compound  symmetry  case  functional  formation energy with Fermi level in mid gap [eV]
cubic BAs  -  point defect As_i, defect formation energy minimized over growth conditions  r²SCAN with HSE06 band edges  8.28
ScSb3Te6  #166  point defect Sc_Sb, defect formation energy minimized over growth conditions  r²SCAN+rVV10 with HSE06 band edges  0.08